Calculated properties

monoclinic TaNbVO₆ [Cm, #8], up-up-down spin configuration
functional: HSE
remark: doubtful: the k-mesh, or the interpolation on it, may be too coarse
energy relative to the parallel start: 1.491 meV per V atom